Computed values

HSE run on AlTlLi2O4 (I-42m) finished: calculated band gap = 2.94 eV
r²SCAN run on In3PdSr (I4mm) finished: shortest Pd–In bond length = 2.64 angstrom, shortest Sr–In bond length = 3.51 angstrom
r²SCAN run on Mn2Ca3Li4N6 (C2/m) finished: mean Mn spin magnetic moment including the spin polarization it induces = 2 μ_B
r²SCAN run on Sn5Mn2Yb4 (C2/m) finished: Vzz(Mn) = 1.09 ×10²¹ V/m², asymmetry parameter of the electric field gradient at Mn = 0.65, absolute value of the nuclear quadrupole coupling constant of manganese = 8.73 MHz, frequency of the uppermost Mn NQR line = 2.45 MHz
r²SCAN run on alpha-zinc orthovanadate finished: electron effective mass along c = 2.6 m_0, effective electron mass in the a direction = 2.8 m_0
r²SCAN run on Ti3Nb3GeSi2 (P-62m) finished: reflectance (λ = 450 nm) = 41 %, reflectance (λ = 550 nm) = 60 %, reflectance (λ = 633 nm) = 62 %, reflectance (λ = 650 nm) = 62 %
r²SCAN+U run on ULiBr5 (C2/c) finished: opposite-spin valence band edge below the VBM = 0.64 eV, onset of opposite-spin states above the bottom of the conduction band = 1.03 eV
r²SCAN run on OsCeSi3 (I4mm) finished: magnitude of the Ce spin magnetic moment with spin-orbit coupling = 0.62 μ_B
r²SCAN+rVV10 run on C28H30MnN4O8 (P-1) finished: shortest Mn–O bond length = 2.09 angstrom
r²SCAN run on Zr4C2BiSb (P-6m2) finished: ratio of absorption cross-section to particle volume for a small sphere suspended in water at wavelengths of 400 to 700 nm = 17 μm²/μm³, ratio of absorption cross-section to particle volume for a small sphere suspended in water at wavelengths of 700 to 1350 nm = 5.6 μm²/μm³
r²SCAN+rVV10 run on Sn2CuMgAs4 (I-4) finished: reflectance (λ = 450 nm) = 33 %, reflectance (λ = 550 nm) = 33 %, reflectance (λ = 633 nm) = 35 %, reflectance (λ = 650 nm) = 35 %
r²SCAN+rVV10 run on CaSr2AsN (P4/mmm) finished: in-plane (ab) hole effective mass = 0.37 m_0, hole effective mass along c = 0.66 m_0
r²SCAN+rVV10 run on Li3PuCl7 (Cm) finished: magnitude of the Pu spin magnetic moment with spin-orbit coupling = 3.68 μ_B, net spin magnetic moment including spin–orbit interaction = 3.84 μB per formula unit
r²SCAN run on IrCo5Hf6 (Immm) finished: shortest Hf–Co bond length = 2.73 angstrom, shortest Hf–Ir bond length = 2.78 angstrom
r²SCAN run on Ti6TaFe5 (Immm) finished: DOS at EF with SOC = 0.82 per eV per atom, cohesive energy with SOC = 4.94 eV per atom
r²SCAN run on Al5Zn3Sr2 (P-4m2) finished: G-modulus = 36.3 GPa, modulus of elasticity in tension = 90.3 GPa, Poisson ratio (ν) = 0.24, mass density = 4.00 g cm⁻³, modulus of hydrostatic compression = 58.9 GPa, universal elastic anisotropy (AU) = 0.41
HSE run on SnPb2S2Cl2 (C2/m) finished: calculated minimum direct band gap = 1.81 eV, calculated band gap including spin-orbit coupling = 1.52 eV, calculated SOC-corrected minimum direct gap = 1.67 eV
r²SCAN+U run on Pu2CeO4 (Fd-3m) finished: reflectance (λ = 450 nm) = 15 %, reflectance (λ = 550 nm) = 18 %, reflectance (λ = 633 nm) = 20 %, reflectance (λ = 650 nm) = 20 %
r²SCAN run on Al6Sc5Y (Immm) finished: reflectance (λ = 450 nm) = 55 %, reflectance (λ = 550 nm) = 61 %, reflectance (λ = 633 nm) = 61 %, reflectance (λ = 650 nm) = 61 %
r²SCAN+rVV10 run on FeBa12Si3S20 (Pm) finished: Vzz(Fe) = 4.33 ×10²¹ V/m², asymmetry parameter of the electric field gradient at Fe = 0.84
r²SCAN run on CuSn4 (P4/mmm) finished: unscreened Drude plasma energy = 8.80 eV, unscreened plasma energy (minimum over polarisation directions) = 8.68 eV, lowest plasmon energy ħω_pl = 13.64 eV, negative of the ratio of the real to the imaginary part of the permittivity at 633 nm = 2.1, solar-weighted absorptance of an optically thick sample = 14 %, visible light transmittance of a 10 nm film = 20 %
r²SCAN run on Ti3Se4 (P6_3/m) finished: average QTAIM atomic volume of Ti = 10.4 Å3, average QTAIM atomic volume of Se = 28.2 Å3
r²SCAN run on Mo2CuBiO8 (P1) finished: electron density-of-states effective mass = 2.6 m_0, electron effective density of states (Nc) at 300 K = 1e+20 cm⁻³, energy difference between the first and second conduction bands = 0.35 eV, valence-band hole effective mass = 4.9 m_0, hole DOS mass mdh = 7.6 m_0, effective density of states in the valence band at 300 K = 5.3e+20 cm⁻³
HSE run on K2Pa2USe6 (C2/m) finished: calculated Eg (one spin channel) = 3.28 eV